Computed values

formula	space group	system	theory	remark	smallest-magnitude principal value of the ⁶⁹Ga hyperfine tensor [MHz]	intermediate-magnitude principal value of the ⁶⁹Ga hyperfine tensor [MHz]	principal value of A(⁶⁹Ga) with the greatest magnitude [MHz]
wurtzite GaN	P63mc	As on N's site next to a vacancy of Ga, charge -2, spin 1/2, about Cs symmetry, nucleus: Ga with 4 N at 1.87 to 1.97 Å, 3.38 Å from the atom with the most spin, mean of 2 alike	hybrid DFT (HSE06)	the isotropic part lacks core polarization	-19.5	-19.9	-20.3